lead tetrafluoride in I4/mmm, #139, (001) face, F-terminated, with PbF2 beneath, from the bulk band edges by r²SCAN+rVV10 → ionization energy 11.28 eV
LaCuS2 in P2_1/c, #14, (11-1) face, S-terminated, with Cu beneath, from the bulk band edges by HSE06 hybrid DFT → ionization energy 5.47 eV